Calculated properties

Compound, System, Method, Remark, Impurity segregation energy with respect to a substitutional lattice site in bulk RhAl (negative if bound) [eV]
"RhAl (CsCl prototype), Σ3 (111)[1-10] symmetric tilt grain boundary, Co on Al site", "on the most open Al site of the GB, 1 solute/0.61 nm²", r2SCAN, not checked against measurements, -0.26